Computed values

[r²SCAN+rVV10] tetragonal Zn2BaN2 in I4/mmm: magnetic moment per atom = 0.00 μB per atom
[DFT-r2SCAN] hexagonal ordered W0.5Mo0.5N in P63/mmc, no spin: modulus of elasticity in shear = 240 GPa, Young's modulus (Y) = 594 GPa
[DFT-r2SCAN] hexagonal GaWV4C4 in P-6m2: compression modulus = 259 GPa
[DFT-PBE] hexagonal UPa2 in P63/mmc: volume = 23.2 A^3/atom
[DFT-r2SCAN] LaPtAu in F-43m: magnetic moment per atom = 0.00 μB per atom
[DFT-HSE06] monoclinic LiLaC2N4 in P21/m: calculated bandgap = 4.27 eV
[DFT-r2SCAN] rhombohedral Be2NH in R-3m: density = 1.97 g/cm^3, energy above the lowest-energy combination of other phases = 41 meV atom⁻¹, atomization energy per atom = 4.44 eV atom⁻¹
[GW (G0W0 from r²SCAN)] orthorhombic Cd3Na8S7 in Imm2, start: r²SCAN: calculated bandgap = 3.65 eV